First-principles data

Within PET-OMat-S (machine-learned potential), SnSi3Ge6 (Cm) is found to have a lowest optical phonon frequency at Γ (imaginary shown as negative) of 65.06 cm-1.

Within r²SCAN, MgMoRuIr (F-43m) (in the MgTaRuIr lattice) is found to have a lowest optical phonon frequency at Γ (imaginary shown as negative) of 125.7 cm-1.

Na₃TeO₃F₃ (R3) was studied in SevenNet-l3i5 (machine-learned potential), where its lowest optical phonon frequency at Γ (imaginary shown as negative) equals 123.7 cm-1.

Within GGA-PBEsol, ZnSiN2 (I-42d) (-2% biaxial strain in the (110) plane) is found to have a lowest optical phonon frequency at Γ (imaginary shown as negative) of 178.1 cm-1, a ⟨ε∞⟩ of 5.226 and a directionally averaged long-wavelength refractive index of 2.286. Experimentally, ZnSiN2 (Pna21) has a refractive index of 2.205 (film, at 676.4 nm, along c, TE max guided mode, assumed to be n_z).

Na₂MoBr₆ (R-3) was studied in rVV10, where its lowest optical phonon frequency at Γ (imaginary shown as negative) equals 31.75 cm-1.

Within GGA-PBEsol, MgHg₄Se₅ (I-4) is found to have a lowest optical phonon frequency at Γ (imaginary shown as negative) of 23.34 cm-1.

Within GGA-PBEsol, Sc₃AlN₄ (Pm-3m) (under 2 GPa) is found to have a lowest optical phonon frequency at Γ (imaginary shown as negative) of 56.71 cm-1.

HgSe (Pnma) (-0.75% biaxial strain in the (100) plane) was studied in PET-OMAD-S+D3(BJ) (machine-learned potential) (remark: doubtful: it relaxed to a cell whose proportions differ from the given one's by over 8%), where its lowest optical phonon frequency at Γ (imaginary shown as negative) equals 21.56 cm-1.

SrSnF₆ (P312) was studied in SevenNet-l3i5 (machine-learned potential), where its lowest optical phonon frequency at Γ (imaginary shown as negative) equals 58.78 cm-1.

Within PET-OMAD-S (machine-learned potential), HfV₃P₂ (I4mm) (ε_biax = +1.5% in the (110) plane) is found to have a lowest optical phonon frequency at Γ (imaginary shown as negative) of 118.1 cm-1.

Hf₂TaNbC₄ (Pmm2) was studied in GGA-PBEsol, where its lowest optical phonon frequency at Γ (imaginary shown as negative) equals 119.8 cm-1, its electron-phonon coupling parameter equals 0.602 and its mean free path le of conduction electrons at 300 K equals 5.590 nm.

Ga2InAsSb2 (Imm2) (+4.5% uniaxial strain along [001]) was studied in r²SCAN, where its lowest optical phonon frequency at Γ (imaginary shown as negative) equals 47.59 cm-1.

Zn₄SSeTe₂ (Pmm2) was studied in GGA-PBEsol, where its lowest optical phonon frequency at Γ (imaginary shown as negative) equals -105.3 cm-1.

Within r²SCAN+D3(BJ), BaRaPd₂O₆ (P3m1) is found to have a lowest optical phonon frequency at Γ (imaginary shown as negative) of 62.93 cm-1, a ⟨ε∞⟩ of 5.306, a directionally averaged long-wavelength refractive index of 2.303 and a signed birefringence (nε − nω) of 0.670.

Within HSE06+D3(BJ), HfTiSe₂Te₂ (P2/m) ([010] axis strained uniaxially by -1%) is found to have a lowest optical phonon frequency at Γ (imaginary shown as negative) of -213.2 cm-1.

Within GGA-PBEsol, B₅Al₃P₅As₃ (P3m1) is found to have a lowest optical phonon frequency at Γ (imaginary shown as negative) of 43.95 cm-1.